{"formula": "amorphous Si3N4 film surface with NH2 and NH site densities of 4.3 and 4.3 nm⁻², respectively", "case": "TiCl4 adsorbed on a full inhibitor layer of acetylacetone (enol) (bound by Hacac + NH2* → C5H7O2* + NH3; 3.4 per nm²), less one molecule per cell,, cell footprint 1.16 nm²", "xc": "r2SCAN+rVV10", "remark": "one patch of a glass that a learned potential made; the slab has a lower form", "shortest distance from the molecule's Ti to an inhibitor's O [Å]": 2.02, "height of the precursor's Ti above the undisturbed layer's top heavy atom [Å]": 1.4, "net Bader charge of the adsorbed molecule [e]": -0.14}